In3Cu2Co (space group P-3m1) by r²SCAN => c33 174.8 GPa, c44 28.61 GPa, ν_VRH 0.366, polycrystalline longitudinal sound velocity 4.158 km/s, transverse sound velocity v_t of the polycrystalline aggregate 1.910 km/s, Debye characteristic temperature from elastic data 254.9 K
Al3CoY3Si2 (space group P-62m) by rVV10 => c33 179.7 GPa, c44 97.37 GPa, ν_VRH 0.202, polycrystalline longitudinal sound velocity 6.480 km/s, transverse sound velocity v_t of the polycrystalline aggregate 3.962 km/s, Debye characteristic temperature from elastic data 488.3 K
AlCr2ZrC2 (space group P6_3/mmc), on the lattice of TiCr2AlC2 by PBEsol => c33 440.0 GPa, c44 203.3 GPa, ν_VRH 0.259, polycrystalline longitudinal sound velocity 8.757 km/s, transverse sound velocity v_t of the polycrystalline aggregate 4.994 km/s, Debye characteristic temperature from elastic data 752.8 K
Ga3CoSc3Ge2 (space group P-62m) by r²SCAN => c33 207.6 GPa, c44 95.03 GPa, ν_VRH 0.211, polycrystalline longitudinal sound velocity 5.860 km/s, transverse sound velocity v_t of the polycrystalline aggregate 3.546 km/s, Debye characteristic temperature from elastic data 456.9 K
InGa2AlP4 (space group P-42m) by r²SCAN => c33 132.8 GPa, c44 62.57 GPa, ν_VRH 0.254, Vickers hardness (empirical model) 7.449 GPa, polycrystalline longitudinal sound velocity 6.193 km/s, transverse sound velocity v_t of the polycrystalline aggregate 3.558 km/s
ReW8 (space group I4/mmm), on the lattice of Nb8Re by PBEsol => c33 401.2 GPa, c44 112.8 GPa, ν_VRH 0.269, polycrystalline longitudinal sound velocity 4.586 km/s, transverse sound velocity v_t of the polycrystalline aggregate 2.576 km/s, Debye characteristic temperature from elastic data 331.4 K
zirconium disulphide (ZrS2) (space group R-3m) by r2SCAN+rVV10 => c33 35.29 GPa, c44 6.03 GPa, ν_VRH 0.257
CoNb5Si2 (space group P-4m2) by r²SCAN => c33 397.4 GPa, c44 53.18 GPa, ν_VRH 0.317, polycrystalline longitudinal sound velocity 6.265 km/s, transverse sound velocity v_t of the polycrystalline aggregate 3.240 km/s, Debye characteristic temperature from elastic data 432.5 K
ordered Sn0.5Ge0.5S2 (space group P-42c), on the lattice of SnGeSe4 by r²SCAN => c33 32.00 GPa, c44 14.50 GPa, ν_VRH 0.205, polycrystalline longitudinal sound velocity 3.058 km/s, transverse sound velocity v_t of the polycrystalline aggregate 1.863 km/s, Debye characteristic temperature from elastic data 198.2 K
barium tungsten oxide (BaWO4) (space group I4_1/amd) by HSE06 => c33 129.7 GPa, c44 16.15 GPa, ν_VRH 0.368, polycrystalline longitudinal sound velocity 3.695 km/s, transverse sound velocity v_t of the polycrystalline aggregate 1.690 km/s, Debye characteristic temperature from elastic data 211.1 K
ordered Hf1.5Ti1.5Ru2Ir (space group P4/mmm) by PBEsol => c33 371.4 GPa, c44 89.22 GPa, ν_VRH 0.327, polycrystalline longitudinal sound velocity 5.095 km/s, transverse sound velocity v_t of the polycrystalline aggregate 2.582 km/s, Debye characteristic temperature from elastic data 345.2 K
Sc3Cu2Zn (space group P4/mmm) by HSE06 => c33 117.5 GPa, c44 59.66 GPa, ν_VRH 0.285, polycrystalline longitudinal sound velocity 5.286 km/s, transverse sound velocity v_t of the polycrystalline aggregate 2.898 km/s, Debye characteristic temperature from elastic data 367.6 K